Computed values

compound, symmetry, method, result
tetragonal ScNi₉Zn₂, #123, r2SCAN meta-GGA, interband ε2 (0.5 eV) 71; interband ε2 (0.75 eV) 66; interband ε2 (1 eV) 52; interband ε2 (1.25 eV) 41; interband ε2 (1.5 eV) 35; interband ε2 (2 eV) 22
tetragonal La₂YRh₄Sn₃, #115, r2SCAN meta-GGA, interband ε2 (3 eV) 13; interband ε2 (5 eV) 7.0
tetragonal V₅W₄Rh, #123, r2SCAN meta-GGA, interband ε2 (0.5 eV) 132; interband ε2 (0.75 eV) 81; interband ε2 (1 eV) 61; interband ε2 (1.25 eV) 46; interband ε2 (1.5 eV) 36; interband ε2 (2 eV) 23
CaPtGaAl2, I4mm, r2SCAN meta-GGA, interband ε2 (0.5 eV) 22; interband ε2 (0.75 eV) 25; interband ε2 (1 eV) 25; interband ε2 (1.25 eV) 29; interband ε2 (1.5 eV) 24; interband ε2 (2 eV) 20
hexagonal CaPdIn, #189, r2SCAN meta-GGA, interband ε2 (3 eV) 8.9; interband ε2 (5 eV) 3.8
cubic Ta₃CoAl₂C, #227, r2SCAN meta-GGA, interband ε2 (0.5 eV) 66; interband ε2 (0.75 eV) 62; interband ε2 (1 eV) 38; interband ε2 (1.25 eV) 23; interband ε2 (1.5 eV) 26; interband ε2 (2 eV) 24
rhombohedral Mg₂Ir₃P, #166, r2SCAN meta-GGA, interband ε2 (0.5 eV) 75; interband ε2 (0.75 eV) 57; interband ε2 (1 eV) 43; interband ε2 (1.25 eV) 31; interband ε2 (1.5 eV) 34; interband ε2 (2 eV) 25
perovskite-type TmRh₃B, -, r2SCAN meta-GGA, interband ε2 (3 eV) 14; interband ε2 (5 eV) 9.5